We ran PBE on ilmenite FeO3Ti (R-3, #148) (+4.5% shear deformation between [1-100] and [0001]) and found that its electronic DOS in a window of about ±0.2 eV centered on the Fermi energy is 0.353 states/eV per atom, its spin polarization near E_F is -100 % and its largest single-site spin moment (m_max) is 3.604 μ_B. Measurements on unstrained FeO3Ti (R-3) find an ordered moment of 4 μB (for Fe, approximate, neutron diffraction).